Calculated properties

Formula; Space group; Case; Functional; Substitution energy [eV]
WN; P6₃mc; N-site O (ON), 1 in every 18 substituted; DFT-r2SCAN; -1.97